Q: What does transition-state theory on r2SCAN+rVV10 give for the etch step (*N)3SiF + HCl(g) → (*N)2SiClF + *NH (HCl breaking the Si-N back bond) on Si₃N₄ (amorphous, surface NH₂: 4.3 nm⁻², surface NH: 4.3 nm⁻²) (Si site with initial bond lengths Si-F 1.61 Å and Si-N 1.74, 1.74, 1.75 Å, breaking the 1.74 Å bond, 1.16 nm² cell) (remark: this method missed its lab check on barriers; a higher saddle may lie on the way; a proton is already shared or passed in the adsorbed state; its edge-sharing tetrahedra may be unusually reactive; one patch of a glass that a learned potential made; one site of one small amorphous model; the saddle covers only a later part of the step; the surface is metastable, as it has a lower form)?
A: The log₁₀[k(25 °C)/s⁻¹] for reaction from the adsorbed complex is -26.0, the log₁₀[k(250 °C)/s⁻¹] for reaction from the adsorbed complex is -9.4 and the log₁₀[k(600 °C)/s⁻¹] for reaction from the adsorbed complex is -0.5.

Q: What does ωB97M-V/SMD//B3LYP-D4 give for the aqueous cleavage of the Si-N bond of Si(OSi(OH)3)(OH)2-NHSiH3 (a cluster model of nitride with silica on it) by HF2⁻ with NH4⁺ (3 further explicit waters, etchant at 1 mol/L, its parts already together, associative path) (remark: this method missed its lab check; ωB97M-V's Si-N barriers are far below those from measured etch rates)?
A: The gas-phase electronic contribution to the activation free energy at 25 °C is -46.1 kJ mol⁻¹, the ΔΔG‡_solv (continuum model, 25 °C) is -1.8 kJ mol⁻¹, the zero-point correction to the Gibbs free energy barrier at 25 °C is 25.7 kJ mol⁻¹, the thermal enthalpy term in the activation free energy at 25 °C is -7.7 kJ mol⁻¹ and the −TΔS‡ at 25 °C is 72.9 kJ mol⁻¹.